Computed values

r²SCAN on PBEsol geometries gives randomly placed interstitial N atoms in Al3Zr (I4/mmm) (D023 structure, 5.8 per 100 lattice sites) (remark: the interstitials may not be on their most stable site) a density of states at the Fermi level of 0.25 states/(eV atom).

PBEsol predicts that randomly placed W atoms on Hf sites in hafnium nitride (Fm$\bar{3}$m) (12.0 per 100 lattice sites, or 24% of the Hf sites) has a density of states at the Fermi level of 0.26 states/(eV atom).